Calculated properties

Q: What does LDA give for Hg3S2Te [P3m1, trigonal] (remark: doubtful)?
A: The VRH shear modulus G is 11.08 GPa, the VRH-averaged elastic modulus E is 31.22 GPa, the stiffness matrix element C11 is 75.21 GPa, the stiffness matrix element C12 is 52.56 GPa, the stiffness matrix element C13 is 41.78 GPa and the stiffness matrix element C33 is 92.17 GPa.

Q: What does Stillinger-Weber (force field) give for hexagonal CdTe [P6_3mc, hexagonal]?
A: The VRH shear modulus G is 19.94 GPa, the VRH-averaged elastic modulus E is 51.76 GPa, the stiffness matrix element C11 is 70.58 GPa, the stiffness matrix element C12 is 30.35 GPa, the stiffness matrix element C13 is 26.95 GPa and the stiffness matrix element C33 is 73.94 GPa.
In the lab, CdTe (F-43m) shows a shear modulus of 13.9 GPa (polycrystal). In the lab, CdTe (zincblende, F-43m) shows a Young's modulus of 37 GPa.

Task: estimate the LDA result for K2BrI [P4/mmm, tetragonal].
Answer: VRH shear modulus G 12.05 GPa, VRH-averaged elastic modulus E 31.01 GPa, stiffness matrix element C11 53.63 GPa, stiffness matrix element C12 9.22 GPa and stiffness matrix element C13 9.96 GPa

Q: What does SevenNet-l3i5 (machine-learned potential) give for Ba2ZrNbO6 [P4/mmm, tetragonal]?
A: The VRH shear modulus G is 76.29 GPa, the VRH-averaged elastic modulus E is 195.8 GPa, the stiffness matrix element C11 is 284.2 GPa, the stiffness matrix element C12 is 86.27 GPa, the stiffness matrix element C13 is 84.12 GPa and the stiffness matrix element C33 is 276.7 GPa.

Task: estimate the CHGNet 0.3.0 (machine-learned potential) result for TiBiSc2O6 [R3].
Answer: VRH shear modulus G 34.28 GPa, VRH-averaged elastic modulus E 94.24 GPa, stiffness matrix element C11 182.1 GPa, stiffness matrix element C12 116.6 GPa, stiffness matrix element C13 98.13 GPa and stiffness matrix element C33 149.2 GPa

Task: estimate the MACE-MPA-0 (machine-learned potential) result for CuCdO2 [P3m1, trigonal].
Answer: VRH shear modulus G 14.65 GPa, VRH-averaged elastic modulus E 41.83 GPa, stiffness matrix element C11 120.2 GPa, stiffness matrix element C12 89.77 GPa, stiffness matrix element C13 75.02 GPa and stiffness matrix element C33 150.1 GPa

Task: estimate the MACE-MPA-0 (machine-learned potential) result for LuSc3AlN5 [R3m, rhombohedral].
Answer: VRH shear modulus G 145.1 GPa, VRH-averaged elastic modulus E 352.2 GPa, stiffness matrix element C11 402.5 GPa, stiffness matrix element C12 116.8 GPa, stiffness matrix element C13 87.40 GPa and stiffness matrix element C33 456.1 GPa

Q: What does PET-OMat-S (machine-learned potential) give for PdFe [P-6m2, hexagonal]?
A: The VRH shear modulus G is 60.14 GPa, the VRH-averaged elastic modulus E is 160.5 GPa, the stiffness matrix element C11 is 238.0 GPa, the stiffness matrix element C12 is 132.1 GPa, the stiffness matrix element C13 is 105.2 GPa and the stiffness matrix element C33 is 294.7 GPa.

Q: What does PET-MAD-S 1.6 (machine-learned potential) give for Li2AuGe [F-43m, cubic]?
A: The VRH shear modulus G is 36.99 GPa, the VRH-averaged elastic modulus E is 94.08 GPa, the stiffness matrix element C11 is 86.72 GPa, the stiffness matrix element C12 is 59.69 GPa, the stiffness matrix element C44 is 70.55 GPa and the Voigt-Reuss-Hill Poisson ratio ν_VRH is 0.272.

Q: What does PET-OMat-S+D3(BJ) (machine-learned potential) give for Hg5Se4Te [I-4m2, tetragonal]?
A: The VRH shear modulus G is 13.32 GPa, the VRH-averaged elastic modulus E is 36.44 GPa, the stiffness matrix element C11 is 69.54 GPa, the stiffness matrix element C12 is 27.17 GPa, the stiffness matrix element C13 is 41.17 GPa and the stiffness matrix element C33 is 54.62 GPa.

Task: estimate the EAM (force field) result for FePtNi2 [P2/m, monoclinic].
Answer: VRH shear modulus G 54.66 GPa and VRH-averaged elastic modulus E 148.9 GPa

Q: What does SevenNet-l3i5 (machine-learned potential) give for Zn2SnSiO6 [R3, rhombohedral]?
A: The VRH shear modulus G is 31.40 GPa, the VRH-averaged elastic modulus E is 87.03 GPa, the stiffness matrix element C11 is 288.6 GPa, the stiffness matrix element C12 is 126.4 GPa, the stiffness matrix element C13 is 46.32 GPa and the stiffness matrix element C33 is 184.8 GPa.

Task: estimate the PET-OMat-S (machine-learned potential) result for CdSnNSb [P3m1, trigonal].
Answer: VRH shear modulus G 15.50 GPa, VRH-averaged elastic modulus E 41.94 GPa, stiffness matrix element C11 80.80 GPa, stiffness matrix element C12 29.83 GPa, stiffness matrix element C13 28.89 GPa and stiffness matrix element C33 89.78 GPa

Q: What does MACE-MPA-0 (machine-learned potential) give for HfTi2IrSi4 [Pm, monoclinic]?
A: The VRH shear modulus G is 55.04 GPa and the VRH-averaged elastic modulus E is 145.3 GPa.

Q: What does PBE give for SnTe [Fm-3m, cubic] (lattice parameters set to GeTe values)?
A: The VRH shear modulus G is 34.05 GPa, the VRH-averaged elastic modulus E is 90.53 GPa, the stiffness matrix element C11 is 237.5 GPa, the stiffness matrix element C12 is 13.83 GPa, the stiffness matrix element C44 is 10.79 GPa and the Voigt-Reuss-Hill Poisson ratio ν_VRH is 0.329.

Task: estimate the Tersoff (force field) result for Si (at 1.5 gigapascals).
Answer: VRH shear modulus G 51.69 GPa, VRH-averaged elastic modulus E 133.1 GPa, stiffness matrix element C11 148.5 GPa, stiffness matrix element C12 81.98 GPa, stiffness matrix element C44 69.47 GPa and Voigt-Reuss-Hill Poisson ratio ν_VRH 0.287
When Si (Fd-3m) at ambient pressure is measured, the shear modulus is 68.1 GPa (treated as isotropic solid) and the C44 is 79.6 GPa (single crystal, 298 K, adiabatic). When Si (cubic, Fd-3m) at ambient pressure is measured, the C11 is 166 GPa (single crystal, 298 K). When Si (diamond cubic, Fd-3m) at ambient pressure is measured, the Poisson's ratio is 0.28 (300 K, (100) orientation). When Si (diamond, Fd-3m) at ambient pressure is measured, the Young's modulus is 160 GPa and the C12 is 64.4 GPa (single crystal, 298 K).